Simulation summary

WMoS₄, 2D slab, -0.5% in-plane biaxial strain; PBE0@PBE; calculated smallest direct gap: 3.058 eV
GeSi₂N₄ (space group Pm, #6), (001) in-plane biaxial strain of +0.8%; PBE; longest distance from Si to its first shell of neighbours: 1.794 Å; strain normal to the (001) plane: -0.603 %
cubic Ba₂BiTaO₆ (space group Fm3̄m, #225); PBEsol (remark: doubtful: it includes the strain energy of another functional's geometry); energy relative to the C2/m structure: 22.85 meV/atom
Mn (manganese metal) (space group Im3̄m, #229); PBEsol (remark: not the ground state); density of states within about 0.2 eV of the Fermi level: 2.082 states/eV per atom; mean Fermi velocity: 2.600 10⁵ m/s; spin polarisation near the Fermi level: 51.54 %; largest spin moment on one atom: 0.815 μB; vs experimental value: Mn (α, I-43m): ordered moment 1.83 μB (for Mn, site II, noncollinear antiferromagnetic state, Freeman-Watson form factor, neutron diffraction)
InScN₂ (space group P3m1, #156); PBEsol (remark: without LO-TO splitting); top optical phonon: 561 cm-1
perovskite-type LaRh₃B, under uniaxial strain of +2.25% in the [001] direction; MACE-MPA-0 (machine-learned potential); energy relative to the unstrained cell: 4.466 meV/atom; uniaxial stress, positive in tension: 4.001 GPa
Mo₂ReS₃Se₃, 2D slab, +1.5% in-plane biaxial strain; PBEsol (remark: doubtful); work function: 4.10 eV
GeSiS₂Se₂ (space group C2, #5); PET-OMat-S (machine-learned potential) (remark: doubtful: it relaxed to a cell whose proportions differ from the given one's by over 8%); volume: 26.7 Å³/atom
Ti₃PtSi₄ (space group Pm, #6); PBE (remark: doubtful: it includes the strain energy of another functional's geometry); energy of formation: -0.57 eV/atom
Ba4CaV5O15 (space group P4/m); PBE+U; net moment: 0.20 μB/atom
TaSnSe₄ (space group P3̄m1, #164), keeping the VSnSe₄ lattice; PBE; density of states within about 0.2 eV of the Fermi level: 0.336 states/eV per atom
Al5B2P7 (space group R3m); PBEsol; mean electron mass: 0.35 m_e